[DFT-r2SCAN] BaIrLa2 in No. 166, +1% biaxial strain in the (0001) plane: volume = 42 Å³ per atom
[DFT-PBEsol] Cu2Cr3TaS8 in R-3m (remark: not the ground state): elastic constant C13 = 62.68 GPa, elastic constant C33 = 123.5 GPa, elastic constant C44 = 37.95 GPa, largest spin moment on one atom = 2.580 μB, Poisson's ratio (Hill average) = 0.315, longitudinal speed of sound in a polycrystal = 5.368 km/s
[r²SCAN+D3(BJ)] N in P42/mnm (remark: doubtful): lattice constant c = 5.002 Å, mean distance to the nearest neighbour = 1.107 Å
[rVV10] C4H4I2ZnN2 in Imma: formation energy = -0.2 eV per atom
[HISS] LaSiZn in No. 187: density of states within about 0.2 eV of the Fermi level = 0.479 states/eV per atom, mean Fermi velocity = 4.818 10⁵ m/s
[HLE17] NiAs-type niobium monosulfide in No. 194, +3% uniaxial strain along [1-100], other dimensions held: density of states within about 0.2 eV of the Fermi level = 0.756 states/eV per atom, mean Fermi velocity = 4.791 10⁵ m/s
[DFT-HSE06] Ge3O8Pb5 in No. 107: calculated smallest direct gap = 1.749 eV, hole mass (harmonic mean over directions) = 1.433 m_e, median energy of the optical transitions = 5.662 eV
[PET-OMAD-S (machine-learned potential)] CaPdSn6 in No. 123 (remark: without LO-TO splitting): highest zone-center phonon frequency = 148 cm⁻¹